Computed values

r2SCAN+rVV10 gives a C atom (in a molecule with no bond to the surface; bonded to H and 2 C; one of 3 alike) of intact adsorbed pyridine on trimethylsilylated α-cristobalite SiO$_{2}$(101) (2.4 OSiMe3/nm², 2.4 OH/nm²) (coverage 0.61 per nm²) (remark: one of several forms of this termination) a C–H bond length of 1.08 Å, a bond length d(C-C) of 1.39 Å and a z − z(top heavy atom of the adsorbate-free surface) of 1.1 Å.